Computed values

crystal & symmetry & case & method & remark & result \\
\hline
a 6-layer stack of BN in Ab Bc Ca Ab Bc Ca stacking & - & sites lettered from the bottom, anions in capitals & LDA & not checked against measurements; the LDA lacks long-range dispersion & interlayer binding energy (per interface) 10.26 meV/Å² \\
polar orthorhombic (Pca21) Hf0.5Zr0.5O2 with Y on 6.25% of the cation sites, Ce on 3.12% of the cation sites and compensating vacancies on 1.56% of the O sites & - & stress-free, one quasi-random Zr15Hf14Y2CeO63 cell, uniform polarization reversal with oxygen crossing the cation planes, through Pbcm & r²SCAN & not checked against measurements & switching barrier 153.6 meV per formula unit; energy of the reversed state relative to the start, with the dopants left in place 15.7 meV per formula unit; spontaneous polarization (half the charge switched along c) 69.1 μC/cm² \\
scandium-doped wurtzite GaN (37.5% of cation sites) & - & no applied stress, one quasirandom Ga30Sc18N48 supercell, single-domain homogeneous reversal by way of the h-BN-type structure & r2SCAN+rVV10 & - & spontaneous polarization (half the charge switched along c) 114.2 μC/cm²; mean travel of the anions relative to the cations 1.164 Å; effective charge of an anion over its travel -3.02 e \\
Mo(110) under a methylated silica monolayer that faces it with 2 metal-bound oxygens and 2 hydroxyl groups per Si8O12 cell & - & a proxy for a low-k dielectric & r2SCAN+rVV10 & an idealized interface & shortest Mo-H distance 2.50 Å; shortest Mo-O distance 2.17 Å; shortest Mo-Si distance 3.32 Å; work function including the monolayer's own dipole 2.62 eV; Bader charge of the monolayer per cell -1.65 e \\
removal of one hydrogen atom from an isolated CH3CHF2 molecule to leave CHF2CH2 & - & parent molecule: 1,1-difluoroethane & PBE0-D3(BJ)//ωB97X-D3(BJ) & not checked against measurements & bond dissociation energy at 0 K 4.30 eV \\
gaseous TiF2(OH)2 & - & name: difluorodihydroxotitanium & ωB97M-V without VV10//ωB97X-D3(BJ) & not checked against measurements & mean static electronic polarizability 6.41 Å³ \\
bare Ir(111) surface & - & C atom (bonded to 3 H and C) of intact adsorbed EtOH, adsorption density 0.98 nm⁻² & r2SCAN ΔSCF on r2SCAN+rVV10 geometries & not checked against measurements & core-level C 1s binding-energy shift (relative to C bonded to 3 H and C in gaseous EtOH, after adding the adsorbate-free surface's work function) -0.80 eV; initial-state part of the C 1s shift (relative to C bonded to 3 H and C in gaseous EtOH, after adding the adsorbate-free surface's work function) 1.39 eV; final-state (screening) part of the C 1s shift (relative to C bonded to 3 H and C in gaseous EtOH, after adding the adsorbate-free surface's work function) -2.19 eV \\
pristine Mo(110) & - & MoO2Cl2 adsorbed on a full inhibitor layer of butylphosphonic acid (bound by BuPO3H2 → PC4H10O3* + ½ H2; 5.9 per nm²), less one molecule per cell,, 1.54 nm² supercell & r2SCAN+rVV10 & not checked against measurements; the adsorbed precursor has a lower state, perhaps behind a barrier; the adsorbed precursor is ionized, so this holds only at about one per cell; the reference layer relaxed to a lower form & molecular adsorption energy (negative if bound) -1.17 eV \\
diamond-cubic Ge & Fd-3m & C on Ge's site next to interstitial H, net spin 1 μB at charge 0 and 0 μB at charge -1, in a metastable form at charge -1 & DD-r2SCAN + one-dimensional multiphonon theory with HSE06 coupling & such values missed their lab check badly, and real capture can be far faster & direct multiphonon capture cross-section at 300 K (electron capture at charge 0) 3.8e-14 cm² \\
*Al(C2H5)2(CH3) → *Al(C2H5)2 + *CH3 on the Al-terminated (110) facet of Al3Ti & - & - & RPBE//rev-vdW-DF2 & - & activation barrier from the adsorbed reactant 0.01 eV; energy of the transition state relative to the gas-phase reactant 0.06 eV \\
dissociative ionization of gas-phase AsHBr2 by electron impact to give AsHBr⁺ + Br + 2e⁻ & - & - & PBE0-D3(BJ)//ωB97X-D3(BJ) & not checked against measurements & thermochemical threshold energy at 0 K 11.43 eV \\
β-Si3N4(0001) with 6.0 F and 6.0 NH per nm² & - & etch step (*N)2(*NH)SiF + HF(g) → (*N)2SiF2···*NH2 (HF adding across the Si-N back bond (to *NH)), 1.50 nm² cell & r2SCAN+rVV10 & - & zero-point correction to the activation barrier (from the adsorbed state) -0.02 eV; zero-point correction to the transition-state energy (relative to the separated reactants) 0.04 eV; zero-point correction to the adsorption energy before reaction 0.06 eV; zero-point correction to the reaction energy (from the separated reactants to the product) 0.17 eV \\
β-gallium(III) oxide & No. 12 & lithium interstitial defect, charge +1, atom: O with 1 Li at 1.75 Å and 3 Ga at 1.89 to 1.99 Å, 1.8 Å from the defect & PBEsol ΔSCF on r2SCAN geometries & such values missed their lab check & core-level O 1s binding-energy shift (relative to the same site in the perfect crystal) 0.62 eV; core-level O 1s binding-energy shift (relative to the mean over O's sites in the perfect crystal) 0.40 eV \\
dimerized (100) face of Si0.5Ge0.5 (2×1 reconstruction, every dimer atom singly H-terminated) & - & SiH2Cl2 adsorbed, 1.22 nm² supercell & r2SCAN+rVV10 & not checked against measurements; one random arrangement of the alloy & molecular adsorption energy (negative if bound) -0.30 eV \\
β-ZrF4(100) & - & reaction Zr(OCH3)2* + F* + Si(CH3)3(OCH3)(g) → Zr(OCH3)3* + SiF(CH3)3(g) at a top Zr atom (originally bonded to 6 F), 1.54 nm² cell & RPBE//r2SCAN+rVV10 & not checked against measurements; a state may be metastable & reaction energy of the ligand's uptake 0.33 eV \\
gaseous Ni(NMe2)2⁺ & - & cation of: bis(dimethylamido)nickel & ωB97M-V//ωB97X-D3(BJ) & a ground state's spin is unsure; spin-contaminated & ground-state spin multiplicity 2 \\
non-crystalline In–Ga–Zn oxide with [In]:[Ga]:[Zn] = 2:1:1 & - & O atom (bonded to 2 Ga and 1 Zn at 1.88 to 1.95 Å), non-defective cell, melt-quench realization 7 & r²SCAN & such values missed their lab check; a learned potential made the glass; the sign means little, as η is near 1 & quadrupole coupling C_Q of ¹⁷O -3.13 MHz; field-gradient asymmetry η 0.91 \\
Cl-terminated Si(100)-(2×1) (one Cl per dimer atom) & - & etch step (*O)(*Si)(*SiCl)SiCl + Cl2(g) → (*O)(*Si)SiCl2 + *SiCl2 (Cl2 breaking the Si-Si dimer bond; O inserted in one of its back bonds), 1.18 nm² surface cell & rev-vdW-DF2//r2SCAN+rVV10 & not checked against measurements; the molecule's second half may instead land elsewhere or escape & reaction energy (from the separated reactants to the product) -2.20 eV \\
non-crystalline HfO2 carrying 6.7 OH per nm² of surface & - & C atom (bonded to 3 C) of intact adsorbed benzaldehyde, adsorption density 0.84 nm⁻² & HSE06 ΔSCF on r2SCAN+rVV10 geometries & not checked against measurements; one small patch, and a learned potential made the glass & core-level C 1s binding-energy shift (relative to C bonded to 3 C in gaseous benzaldehyde) -0.60 eV \\
the gas-phase dissociative electron attachment e⁻ + ZnH(OEt) → ZnH⁻ + OEt & - & - & CCSD(T)//ωB97X-D3(BJ) & not checked against measurements; a structure keeps a stray imaginary mode & thermochemical threshold energy at 0 K 3.08 eV \\
2H-tungsten diselenide & - & gallium on the tungsten site & HSE06 & - & distance from the Ga atom to its nearest neighbour, Se (charge 0) 2.54 Å; displacement of the Ga atom from the lattice site (charge 0) 0.08 Å; distance from the Ga atom to its nearest neighbour, Se (charge -2) 2.51 Å; displacement of the Ga atom from the lattice site (charge -2) 0.08 Å \\
an isolated pair of neutral Ba and Os atoms & - & lowest electronic state found & scalar-relativistic r2SCAN & - & energy of the next electron configuration found above the lowest (1.8 Å apart) 0.50 eV; energy of the next electron configuration found above the lowest (2 Å apart) 0.56 eV; energy of the next electron configuration found above the lowest (2.2 Å apart) 0.63 eV \\
BiPtSe & No. 198 & geometry optimized at the r²SCAN level & HSE06 + Boltzmann transport with a constant mean free path & not checked against measurements & transverse orbital magnetoresistance Δρ/ρ (averaged over three axes, with field times mean free path at 100 T nm) 1.4 %; transverse orbital magnetoresistance Δρ/ρ (averaged over three axes, with field times mean free path at 1000 T nm) 53 %; longitudinal orbital magnetoresistance Δρ/ρ (averaged over three axes, with field times mean free path at 100 T nm) 0.76 %; longitudinal orbital magnetoresistance Δρ/ρ (averaged over three axes, with field times mean free path at 1000 T nm) 26 % \\
gas-phase reaction Si(CH3)3(N(CH3)2) + Si(OH)3(Si(OH)3) → Si(CH3)3(Si(OH)3) + Si(OH)3(N(CH3)2) & - & second reactant: a molecular model of an oxygen vacancy, which is an Si-Si bond; surface modeled: silica & transition-state theory with Eckart tunneling on ωB97M-V//ωB97X-D3(BJ) & not checked against measurements; part of the path wasn't followed, so the barrier may be higher & log10 of the reaction probability per collision (100 °C, high-pressure limit) -22.9; log10 of the reaction probability per collision (200 °C, high-pressure limit) -20.0; log10 of the reaction probability per collision (300 °C, high-pressure limit) -18.1; log10 of the reaction probability per collision (400 °C, high-pressure limit) -16.7 \\
Zr3Al4C6 & No. 166 & geometry optimized at the r²SCAN level & r²SCAN & - & product ρλ of resistivity and mean free path (constant mean free path, along a) 26.5 ×10⁻¹⁶ Ω m²; product ρλ of resistivity and mean free path (constant mean free path, along c) 238 ×10⁻¹⁶ Ω m²; product ρλ of resistivity and mean free path (constant mean free path, from the conductivity's mean over directions) 37.7 ×10⁻¹⁶ Ω m² \\
zeta-niobium(V) oxide & - & chlorine on the oxygen site, 8f position, CN = 2 (Nb), average neighbour distance 1.94 Å & HSE06 & this method missed its lab check on levels & emission width at 300 K (hole capture at charge 0) 0.63 eV \\
dissociative ionization of gas-phase CFCl2Br by electron impact to give CFCl2⁺ + Br + 2e⁻ & - & - & CCSD(T)//ωB97X-D3(BJ) & - & thermochemical threshold energy at 0 K 10.72 eV \\
BP & F-43m & antiphase boundary on (112), mean of two inequivalent boundaries, repeated every 30 Å & r²SCAN & not checked against measurements & calculated band gap narrowing 0.566 eV; valence band edge relative to the perfect crystal's 0.214 eV; conduction band edge relative to the perfect crystal's -0.352 eV \\
amorphous InGaZnO4 (cooled at 270 K/ps) & - & O atom (bonded to 2 In and 2 Ga; to 1 In and 2 Ga without the defect; 3.60 Å from the defect) at interstitial H (charge -1; as a hydroxyl; nearest metals Zn at 2.6 Å, In at 2.7 Å, In at 2.7 Å, In at 2.7 Å and In at 2.9 Å) & LAK on r2SCAN geometries & such values missed their lab check; a learned potential made the glass; it may ionize in a larger cell; metals trap two of the electrons, and in HSE06 such forms are almost never as stable as charge +1 & quadrupole coupling C_Q of ¹⁷O 3.02 MHz \\
gas-phase dissociative electron attachment e⁻ + SiH(OMe)3 → SiH(OMe)2⁻ + OCH3 & - & - & B2GP-PLYP-D3(BJ)//ωB97X-D3(BJ) & not checked against measurements & thermochemical threshold energy at 0 K 4.04 eV \\
1L-BN on polar 1L-Al2Se3 (α-In2Se3 type) & - & √7×√7 on √3×√3 cells, rotated by 11°, the polar layer strained to fit, as the polar layer's dipole switches from away from BN to toward it & r2SCAN+rVV10 & not checked against measurements & change in energy 0.35 meV/Å²; change in the electrostatic potential step (vacuum above minus below) 3.752 V; change in the mean electrostatic potential at BN's atoms relative to the polar layer's 1.863 V \\
aqueous [Sb(HPO4)(OH)2(H2O)]⁻ & - & seesaw, singlet, ligand bound by 1 phosphoryl O, protonated at phosphoryl O; ligand, in any protonation state: phosphate & B3LYP-D4/C-PCM with no outer waters & - & O-H bond length of the most positive H 0.971 Å; zero-point energy 203.7 kJ/mol; coordination number of Sb 4 \\